[PBEsol ΔSCF on r2SCAN+rVV10 geometries] clean W(110) surface, surface W atom (bonded to 10 W, and to Mo of the adsorbate; level with the adsorbate-free surface's top heavy atom; one of 2 alike) beside reacted MoCl5 (split into Cl2Mo (on W) and 3 × Cl (on W)), 0.88 nm⁻² coverage (remark: its lab check passed, but had no case like this; other products may be lower): core-level W 4f7/2 binding energy (from the Fermi level, calibrated to one measured line) = 31.08 eV, core-level W 4f7/2 binding-energy shift (relative to the substrate's own line) = -0.31 eV